Manganese-site aluminum in Heusler GaMnCo2 [Fm-3m] (1 in 8) was studied in PBEsol, where its cell parameter a equals 5.637 Å, its average distance from the dopant site to its 8 nearest neighbors equals 2.448 Å and its volume change per atom equals 0.220 %.
Within r2SCAN, ReSrBa2O6 [C2/m] is found to have a cell parameter a of 10.42 Å, a cell length b of 6.014 Å, a lattice parameter c of 6.117 Å, a crystallographic density Dx of 6.826 g/cm³, an avg. NN distance rNN of 2.128 Å and a conventional unit cell angle β of 125.1 degrees.
Within r2SCAN, silicon-site iridium in reidite (zirconium(IV) silicate) [I4_1/a] (12.5% Ir) is found to have a cell parameter a of 4.789 Å, a lattice parameter c of 10.52 Å, an average distance from the dopant site to its 4 nearest neighbors of 1.935 Å and a volume change per atom of 1.871 %.
Zinc-site platinum in zinc metasilicate ilmenite (12.5% Pt) was studied in HSE06, where its cell parameter a equals 4.752 Å, its lattice parameter c equals 14.05 Å, its average distance from the dopant site to its 3 nearest neighbors equals 2.142 Å and its volume change per atom equals 2.104 %.